DFT results

| formula | symmetry | case | method | remark | result |
|---|---|---|---|---|---|
| fluorinated ($\bar{1}$11) facet of m-HfO$_2$ carrying 18.3 F per square nanometre | - | ligand transfer F* + SOCl2 → Cl* + SOFCl, which hands Cl to a top Hf atom (originally bonded to 5 F and 3 O), periodic surface cell, 1.31 nm² in area | transition-state theory on RPBE//r2SCAN+rVV10 | r2SCAN+rVV10 missed its lab check on barriers; a higher saddle may lie on the way; other bonds change too; the barrier may be largely the molecule's release from another site; the products lie above the transition state; the starting site has a lower form; the surface is metastable, as it has a lower form | log10 r (r in s⁻¹ per free site) from the gas phase at 1 Torr, 150 °C -11.4; log10 r (r in s⁻¹ per free site) from the gas phase at 1 Torr, 250 °C -9.0; log10 r (r in s⁻¹ per free site) from the gas phase at 1 Torr, 350 °C -7.4 |
| amorphous indium-zinc oxide (1:5 In:Zn) | - | Zn atom (bonded to 4 O; 2.84 Å from the defect) at interstitial H (charge -1; as H on metal; nearest metals Zn at 1.6 Å, Zn at 1.7 Å, Zn at 2.7 Å, Zn at 2.8 Å and In at 2.8 Å) | DFT-r2SCAN | such values missed their lab check; a learned potential made the glass; usually not the lowest form at this charge | zinc-67 quadrupolar coupling C_Q -10.8 MHz; asymmetry parameter η of the electric field gradient tensor 0.76 |
| Cu$_2$O(100) with bridging OH at an areal density of 5.6/nm², standing in for copper's native oxide | - | reaction OH* + EtOH → OEt* + H2O (EtOH = ethanol), 1.43 nm² surface unit cell, gas-phase pressure of 10 Pa | transition-state theory on optB88-vdW//r2SCAN+rVV10 | r2SCAN+rVV10 missed its lab check on sticking probabilities; a lower path may exist | Arrhenius E$_a$ of the reaction from the adsorbed state at 250 °C 0.71 eV; lg(k/s⁻¹) for the reaction starting from the adsorbed state, 250 °C 5.3; log10(k_−1/s⁻¹) for the reverse step at 250 °C 6.5; log10 of the reaction probability at 250 °C -5.0 |
| β-Si3N4(0001) with 6.0 OH and 6.0 NH per nm² | - | bis(dimethylamino)dimethylsilane adsorbed, 1.50 nm² cell, gas at 10 Pa | transition-state theory on r2SCAN+rVV10 | not checked against measurements; the slab has a lower form | log10(equilibrium coverage) of the molecularly adsorbed species at 250 °C, as a fraction of sites and with reactions neglected -5.2 |
| (100) facet of HfF$_4$ | - | reaction Hf(PMe3)2* + 4 F* → Hf vacancy + HfF4(PMe3)2(g) at a top Hf atom (originally bonded to 6 F), periodic surface cell, 1.52 nm² in area | ωB97M-V//r2SCAN+rVV10 | not checked against measurements; a state may be metastable | etch product desorption energy 4.27 eV |
| the reaction Ru(acac)2* → Ru(acac)* + acac* on Ru(10-11) | - | acac: acetylacetonate | harmonic transition-state theory on rev-vdW-DF2 | this method missed its lab check on barriers; close to its periodic image, so may depend on the cell's size; no saddle, and the path may rise further | log10(k$_{rev}$/s⁻¹) at 300 °C, per site at unit coverages -1.8 |
| barium-doped HfO$_2$ in the polar Pca2_1 phase, Ba on 3.12% of cation sites with compensating V_O on 1.56% of O sites | - | (111) film, biaxial strain ε = +2%, one quasi-random cation arrangement in a Hf$_{31}$BaO$_{63}$ cell | HSE06 on r2SCAN+rVV10 geometries | not checked against measurements | theoretical band gap (counting any defect levels) 5.61 eV |
| Br-terminated Si(111) (one Br per surface Si atom) | - | etch step (*Si)3SiBr + H2O(g) → (*Si)2SiBr(OH) + *SiH (H2O breaking the Si-Si back bond), simulation box with 1.15 nm² in-plane area | RPBE//r2SCAN+rVV10 | not checked against measurements | reactant adsorption energy (negative if bound) 0.04 eV; product energy minus the sum of the isolated reactant energies 1.52 eV |
| (101)-oriented α-cristobalite SiO$_2$ with a single-silanol surface concentration of 4.9 × 10¹⁴ cm⁻² | - | C atom (bonded to 2 H, O and C; one of 5 alike) of intact adsorbed Nb(OEt)5, surface coverage 0.61 nm⁻² | r2SCAN+rVV10 | - | carbon–hydrogen bond length 1.10 Å; carbon–oxygen bond length 1.40 Å; C–C bond length 1.52 Å; vertical distance above the highest heavy atom of the adsorbate-free surface 2.6 Å |
| beta-SiC | - | missing Si atom (V$_{Si}$), polytype: 3C, defect charge: -1, total spin: 3/2, approx. defect point group: Td | r2SCAN on HSE06 geometries | such values missed their lab check; not corrected for spin contamination; values under 150 MHz may be the supercell's | spin-spin contribution to the zero-field splitting D 0.00 MHz; unsigned ZFS E value (electron spin dipolar term only) 0.00 MHz |
| BPSG (Si$_{28}$B$_6$P$_4$O$_{75}$ model, Si:B:P = 14:3:2) | - | reaction Si-O + NH3 → Si-NH2 + H-O of one molecule with one Si-O bond, mean of representative bonds, n = 3 | rev-vdW-DF2 on r2SCAN+rVV10 geometries | the same calculation in r2SCAN+rVV10 missed its lab check on reaction energies; the glass is a bond-switching model | product-state energy with the free molecule plus empty glass as the zero of energy (negative = more stable) 0.77 eV |
| gaseous Pt(CO)⁺ | - | doublet, cation of: carbonylplatinum | ωB97X-D3(BJ) | - | Hirshfeld partial charge on platinum 0.75 e; sum of Hirshfeld atomic charges over the CO ligand 0.25 e; Hirshfeld ρ$_s$(Pt) 0.93; sum of Hirshfeld spin populations on C and O of the carbonyl ligand 0.07 |
| two-atom system of uncharged Ti and Mn in free space | - | lowest-energy state found, with respect to the isolated atoms | scalar-relativistic Hartree-Fock | not checked against measurements | interaction energy at a separation of 1.8 Å 5.354 eV |
| O_i in the Mo(110)-electrode/amorphous SiO$_2$/Mo(110)-electrode stack with 1.8 nm⁻² of excess O | - | at interface 1, 7.3 Å from the electrode's outer plane, in amorphous SiO$_2$, 8.9×10¹³ per cm² | LAK | one site in one model; includes another atom's leaving its site; only metastable here; a level is partly filled, so the charge isn't a whole one | ΔN$_{Bader}$ of the electrode due to the defect (positive for electrons gained) -0.54; Bader charge of the O atom -1.18 e |
| dissociation equilibrium [Sn(NH$_3$)(H$_2$O)$_5$]²⁺ ⇄ H⁺ + [Sn(NH$_3$)(OH)(H$_2$O)$_3$]⁺ + H$_2$O in aqueous medium | - | - | PBE0-D3(BJ)/SMD//B3LYP-D4 with no outer waters and a literature proton hydration energy | the same calculation in ωB97M-V/SMD missed its lab check; the method's mean absolute error on like measurements is 4.1 log units | acid dissociation exponent at 25 °C 1.7 |
| Ni(CH$_3$N(CH$_3$)CH$_2$CHN(CH$_3$)CH$_3$)Cl$_2$ adsorbate on the Si-terminated NiSi$_2$(111) slab | - | - | rev-vdW-DF2 | some starts fell apart, so it may be short-lived | net atoms-in-molecules (AIM) charge of the adsorbate -1.16 e; adsorbate-induced work function change, one adsorbate per 1.54 nm² -1.14 eV; highest harmonic vibrational frequency of the adsorbate 3094 cm^-1 |
| the gas-phase reaction COF2 → COF + F | - | - | a collision-limit estimate on ωB97M-V//PBE0-D3(BJ) | not checked against measurements | upper limit of log10 k∞ (k∞ in s⁻¹) at 200 °C -38.7; upper limit of log10 k∞ (k∞ in s⁻¹) at 300 °C -28.8; upper limit of log10 k∞ (k∞ in s⁻¹) at 400 °C -21.9 |
| B2 Ta3 | P4/mbm | - | PBEsol + Boltzmann transport | the same calculation in r2SCAN missed its lab check | a-axis phonon-limited resistivity at 295 K 10.4 μΩ·cm; ρ$_{ph}$ along the c axis at 295 K 6.12 μΩ·cm; orientationally averaged phonon-limited resistivity at 295 K 8.41 μΩ·cm |
| scission of surface-bound WO$_2$(CH$_3$)Cl into surface-bound WO$_2$Cl and CH$_3$ on W(110) | - | - | rev-vdW-DF2 | an earlier saddle may be higher; the saddle is mainly another motion than the bond's breaking | breaking W-C bond distance at the TS 2.44 Å; transition-state imaginary-mode wavenumber with immobile slab atoms, sign dropped 47 cm^-1; Bader charge on the adsorbate in the transition state (net) -1.61 e; ΔZPE‡ (forward) -0.03 eV |
| TiN (100), bare | - | reaction WCl5 → WCl4* + Cl*, 1.16 nm² of surface per supercell | RPBE//r2SCAN+rVV10 | r2SCAN+rVV10 missed its lab check on barriers | activation barrier from the adsorbed state 0.94 eV; E$_{TS}$ relative to the separated reactants -2.28 eV |
| bare C54-TiSi2(001) | - | surface Ti atom (bonded to 8 Si, and to Cl and Si of the adsorbate; 0.1 Å above the adsorbate-free surface's top heavy atom; one of 2 alike) beside reacted Si2Cl6 (split into Cl2Si2 (on Si and Ti), 3 × Cl (on Ti) and Cl (on Si and Ti)), coverage 0.64 per nm² | r2SCAN ΔSCF on r2SCAN+rVV10 geometries | its lab check passed, but had no case like this; the thin slab distorts; the surface is metastable, as it has a lower form; other products may be lower | E$_B$(Ti 2p3/2) − E$_B$(substrate Ti 2p3/2) 0.80 eV; initial-state contribution to the Ti 2p3/2 core-level shift relative to the substrate peak 1.14 eV; final-state term of ΔE$_B$(Ti 2p3/2) relative to the substrate peak -0.34 eV |
| gas-phase dissociative electron attachment e⁻ + ZnEt2(NHMe2) → ZnEt(NHMe2)⁻ (as loosely held pieces) + C2H5 | - | - | PBE0-D3(BJ)//ωB97X-D3(BJ) | not checked against measurements | minimum energy thermochemically required for the reaction at 0 K 2.14 eV |
| anatase TiO2 with 2 Dy for Ti and 1 O vacancy in 12 formula units | - | lowest arrangement found, stress-free, space group P1, the ideal anatase cell's axes a ≤ b | DFT-PBEsol | the same calculation in r2SCAN+rVV10 missed its lab check; the anatase cell is partly reconstructed; the cell is polar, so this may be a frozen ferroelectric's response | soft-mode wavenumber along a 187 cm^-1; frequency of the soft mode polarized along b 125 cm^-1; c-axis soft-mode frequency 297 cm^-1; fractional soft-mode contribution to ε$_{ion}$ along a 0.06; relative weight of the soft mode in the phonon part of the permittivity (E ∥ b) 0.11; soft-mode fraction of the ionic dielectric tensor component ε$_{ion}$,cc 0.11 |
| amorphous InGaZnO4 of low density (4.75 g/cm³) | - | O atom (bonded to 2 In and 1 Ga at 1.84 to 2.13 Å), defect-free, quenched sample 3 | LAK on r2SCAN geometries | such values missed their lab check; a learned potential made the glass | NQCC C_Q for ¹⁷O 4.76 MHz |